DFT results

At the GGA-PBEsol level, KAgAlF5 [Pmmm, orthorhombic] (shear strain of +1.12% between the [001] and [100] directions) shows a me* of 0.65 m_e.